First-principles data

Q: What does HSE give for C on O's site next to a vacancy of O in monoclinic HfO2 in P21/c (on the O site with 4 Hf neighbours at a mean 2.20 Å and the O site with 3 Hf neighbours at a mean 2.08 Å, net spin 1 μB at charge +1 and 0 μB at charge 0) (remark: one charge is never the lowest (negative U); the host also self-traps holes; from an extrapolated curve; such barriers missed their lab check, and real ones can be far lower)?
A: The classical activation energy for hole capture at charge 0, from the CC diagram is 0.52 eV.